{"compound": "GaAl11Mo3Ti3", "space_group": "Cm, #8", "system": "close pair", "method": "r²SCAN", "minimum Ga–Ga separation [Å]": 2.665}